Computed values

* HfNbMn2 (P4/mmm), substitutional Zr impurity at the Nb site (Zr_Nb), 1 of 8 replaced: r2SCAN+rVV10 (remark: doubtful: it includes the strain energy of another functional's geometry) substitution energy E_sub 0.42 eV
* Pt2Al3 (P-3m1), substitutional Ta impurity at the Al site (Ta_Al) (6-fold site), 1 of 18 replaced: r2SCAN+D3(BJ) substitution energy E_sub 2.44 eV
* NbMo3S4Se4 (Pmm2), substitutional Sb impurity at the Se site (Sb_Se) (next to 3 Mo), 1 of 8 replaced: MS-PBEl (remark: doubtful: it includes the strain energy of another functional's geometry) substitution energy E_sub 1.86 eV
* TiTa3Co8 (P-4m2), substitutional W impurity at the Ta site (W_Ta) (next to 12 Co and 4 Ta), 1 of 6 replaced: r2SCAN+rVV10 (remark: doubtful: it includes the strain energy of another functional's geometry) substitution energy E_sub 0.48 eV
* Ga7AlAs8 (Cmm2), Ge substituting for As (site 1 of 4), 1 in 16: SevenNet-l3i5 (machine-learned potential) substitution energy E_sub 0.80 eV
* Y2Co3Ge (R-3m), substitutional Zr impurity at the Y site (Zr_Y), 1 of 8 replaced: rev-vdW-DF2 (remark: doubtful: it includes the strain energy of another functional's geometry) substitution energy E_sub -0.15 eV
* SrV4O10 (P-1), substitutional Pd impurity at the vanadium site (Pd_V) (site 2 of 4), 1 of 8 replaced: r2SCAN substitution energy E_sub 7.88 eV
* CrN (chromium nitride) (I4/mmm), substitutional Sb impurity at the Cr site (Sb_Cr), 1 of 16 replaced: r2SCAN (remark: doubtful) substitution energy E_sub 4.99 eV
* Ga2AlB3As6 (P1), Te substituting for As (site 5 of 6), 1 in 24: LDA (remark: doubtful: it includes the strain energy of another functional's geometry) substitution energy E_sub 1.40 eV
* lanthanum stannate pyrochlore, substitutional Ge impurity at the O site (Ge_O) (next to 2 Sn), 1 of 28 replaced: SCAN+rVV10 (remark: doubtful: it includes the strain energy of another functional's geometry) substitution energy E_sub 9.36 eV
* ZrRuRhGa (F-43m), substitutional Hf impurity at the Zr site (Hf_Zr), 1 of 8 replaced: r2SCAN substitution energy E_sub -0.17 eV
* La2Cu3GaGe4 (P-4m2), substitutional In impurity at the Ge site (In_Ge) (site 1 of 3), 1 of 16 replaced: LDA (remark: doubtful: it includes the strain energy of another functional's geometry) substitution energy E_sub 0.26 eV
* AgIn5S4Se4 (P-42m), substitutional P impurity at the Se site (P_Se), 1 of 8 replaced: SevenNet-l3i5 (machine-learned potential) substitution energy E_sub 1.51 eV
* Ca2MgCu3Sn4 (C222), substitutional Li impurity at the Cu site (Li_Cu) (8-fold site), 1 of 9 replaced: HSE06 substitution energy E_sub -0.48 eV
* In5Ga2As2Sb5 (Cm), substitutional Ge impurity at the In site (Ge_In) (site 3 of 5), 1 of 15 replaced: r2SCAN+SOC (remark: doubtful: it includes the strain energy of another functional's geometry) substitution energy E_sub 1.14 eV
* L12 Pd3Sn (Pm-3m), Ti substituting for Sn, 1 in 8: r2SCAN substitution energy E_sub -0.59 eV
* Hg2SnSiAs4 (I-4), substitutional Tl impurity at the Hg site (Tl_Hg) (site 2 of 2), 1 of 8 replaced: PET-OMAD-S (machine-learned potential) substitution energy E_sub 0.27 eV
* Al6N3P2As (Pm), substitutional Te impurity at the As site (Te_As), 1 of 4 replaced: OFR2 (remark: doubtful: it includes the strain energy of another functional's geometry) substitution energy E_sub 1.30 eV
* chalcopyrite silver aluminum sulfide, substitutional Cd impurity at the Ag site (Cd_Ag), 1 of 8 replaced: r2SCAN+SOC (remark: doubtful: it includes the strain energy of another functional's geometry) substitution energy E_sub 1.08 eV
* Zr3GeSi (C2/m), substitutional Sb impurity at the Si site (Sb_Si), 1 of 6 replaced: HSE06 substitution energy E_sub 0.50 eV
* K2Li3I5 (C2/m), substitutional Na impurity at the Li site (Na_Li) (4-fold site), 1 of 9 replaced: HSE06 substitution energy E_sub 0.11 eV
* Ti7Al (Fm-3m), Si substituting for Al, 1 in 4: PET-OMat-S (machine-learned potential) substitution energy E_sub -0.66 eV
* Sr2SbSnAs (P-1), Ge substituting for As, 1 in 6: r2SCAN substitution energy E_sub 2.06 eV
* HfS3 (hafnium trisulfide) (P21/m), substitutional Nb impurity at the Hf site (Nb_Hf), 1 of 12 replaced: HSE06+D3(BJ) (remark: doubtful: it includes the strain energy of another functional's geometry) substitution energy E_sub 2.35 eV
* LaLuO3 (Pnma), Hf substituting for Lu, 1 in 8: SevenNet-l3i5 (machine-learned potential) substitution energy E_sub 0.75 eV
* NaBaIrH6 (F-43m), substitutional Ru impurity at the Ir site (Ru_Ir), 1 of 4 replaced: LAK (remark: doubtful: it includes the strain energy of another functional's geometry) substitution energy E_sub 2.79 eV
* Co6PtNi2Al3 (P-1), substitutional Pd impurity at the Ni site (Pd_Ni), 1 of 4 replaced: LDA (remark: doubtful: it includes the strain energy of another functional's geometry) substitution energy E_sub 0.08 eV
* Mn7Co (Fm-3m), substitutional Ni impurity at the Co site (Ni_Co), 1 of 4 replaced: PET-OMat-S (machine-learned potential) substitution energy E_sub 0.12 eV
* Cd4Zn4S7Se (P3m1), substitutional Cu impurity at the Zn site (Cu_Zn) (site 3 of 4), 1 of 12 replaced: r2SCAN substitution energy E_sub 2.04 eV
* TiNi3Si8 (C2/m), Sb substituting for Si (site 2 of 4), 1 in 24: r2SCAN substitution energy E_sub 2.02 eV
* Hf2IrNi3Si4 (P-4m2), Al substituting for Ni (8-fold site), 1 in 12: SOGGA substitution energy E_sub 0.83 eV
* Ga2SbBi (P-4m2), Ge substituting for Bi, 1 in 8: PET-OMAD-S (machine-learned potential) substitution energy E_sub 0.00 eV